First-principles data

compound  case  method  remark  E_b (positive if bound) relative to an isolated OH radical at fixed charge 0 [eV]  E_bind (> 0 for bound) with respect to free OH•, E_F at VBM(Si) [eV]  OH binding energy vs. the free radical, positive when bound, E_F at Si mid-gap [eV]  E_b (>0 bound, free OH radical reference) with E_F at the CBM of Si [eV]
a Si dangling bond (backed by two Si and one O) with added OH near the interface of HfSiO4 on Si(001)  0.6 Å into the Si from interface 2, the lower (001) face of Si against HfSiO4  HISS  one site in one model; the site was built around H, so may be tight; a lower structure may be missing; not checked against measurements  4.97  4.49  4.97  4.97